AlInAs2(112) (P-4m2) [zincblende (110)]/WSe2(0001) (P63/mmc) junction | r2SCAN+rVV10 with HSE06 band edges | valence-band edge of AlInAs2 above that of WSe2 -0.121 eV | conduction-band edge of AlInAs2 above that of WSe2 -0.138 eV
amorphous HfO2–AlTc interface | r2SCAN with HSE06 band edges (remark: a learned potential made the glass; doubtful) | hole barrier height 4.15 eV
Au3Co on amorphous HfO2 | DFT (r2SCAN) (remark: a learned potential made the glass; this method failed a lab check: effective work function on HfO₂) | WF_eff 4.86 eV
Fm-3m Ni(111) on F-43m GaN(111)A | r2SCAN+rVV10 | shortest nearest-neighbor distance across the interface 1.75 Å | interface dipole (ID) -0.816 eV
CaF2(111) (Fm-3m)/CaZnF4(112) (I41/a) junction | r2SCAN+rVV10 with HSE06 band edges | valence-band edge of CaF2 above that of CaZnF4 -0.604 eV | conduction-band edge of CaF2 above that of CaZnF4 1.07 eV
Bi2Te2Se(0001) (R-3m)/BaO2H2(001) (P21/c) junction | r2SCAN+rVV10 with HSE06 band edges | valence-band edge of Bi2Te2Se above that of BaO2H2 0.560 eV | conduction-band edge of Bi2Te2Se above that of BaO2H2 -5.62 eV
Se(10-10) (P3121)/SiO2(10-10) (P3221) junction | r2SCAN+rVV10 with HSE06 band edges | valence-band edge of Se above that of SiO2 3.47 eV | conduction-band edge of Se above that of SiO2 -2.82 eV
Pm-3m NdZn(110) on P-421c Pd4S(100) | r2SCAN+rVV10 | ideal work of separation 3.75 J/m^2 | shortest nearest-neighbor distance across the interface 2.38 Å | ΔΦ (NdZn relative to Pd4S) -1.50 eV
BaAg2(121) (Imma)/TaN(100) (Fm-3m) | r2SCAN+rVV10 | ideal work of separation 1.21 J/m^2 | shortest nearest-neighbor distance across the interface 2.39 Å | ΔΦ (BaAg2 relative to TaN) -0.431 eV
CuAu(101) on top of YVO4(110) | r2SCAN+rVV10 | interfacial distance 2.05 Å
Pt(100) (Fm-3m)/Cu3NbSe4(110) (P-43m), fit 4 | r2SCAN+rVV10 (remark: this method failed a lab check: work of separation) | ideal work of separation 2.13 J/m^2
CoNi on amorphous HfO2 | DFT (r2SCAN) (remark: a learned potential made the glass; this method failed a lab check: effective work function on HfO₂) | WF_eff 4.34 eV
Ti3SiC2(0001) (P63/mmc)/La4Ti3O12(0001) (R-3) interface | r2SCAN+rVV10 with HSE06 band edges (remark: this method failed a lab check: a barrier's change between two metals on one substrate) | electron barrier height 0.318 eV | hole barrier height 4.18 eV
amorphous Al2O3–NbRh interface | DFT (r2SCAN) (remark: a learned potential made the glass) | vacuum work function of the electrode cleaved from the insulator 4.07 eV | ideal work of separation with unrelaxed surfaces 2.04 J/m^2
amorphous Nb0.6Ba0.4O1.9 on a 4H-SiC substrate | r2SCAN with hybrid band edges (remark: a learned potential made the glass) | ΔEv (barrier for holes from 4H-SiC into Nb0.6Ba0.4O1.9) 3.06 eV
MgWO4(110) (P2/c)/BN(110) (F-43m) | r2SCAN+rVV10 | ideal work of separation 1.56 J/m^2 | shortest nearest-neighbor distance across the interface 1.52 Å | interface dipole (ID) -1.13 eV